Calculated properties

- orthorhombic Ta₄W₃Al (Pmmm): PBEsol average volume per atom 17 Å³ per atom
- Ni6Te3Se (R3): r2SCAN average volume per atom 17 Å³ per atom
- tetragonal AgAlSnS₄ (I-4): PET-OMat-S+D3(BJ) (machine-learned potential) average volume per atom 23 Å³ per atom
- cubic HfZr₃P₄ (Pm-3m): LDA average volume per atom 18 Å³ per atom
- monoclinic La₄NiPt₃Si₄ (C2), at 1 GPa: r2SCAN average volume per atom 22 Å³ per atom
- tetragonal Zr₆WPt (I4/mmm): r2SCAN+SOC average volume per atom 21 Å³ per atom
- orthorhombic InAl₂P₂N (Imm2): r2SCAN average volume per atom 18 Å³ per atom
- cubic Rb₂CdF₆ (Fm-3m): HSE06 average volume per atom 19 Å³ per atom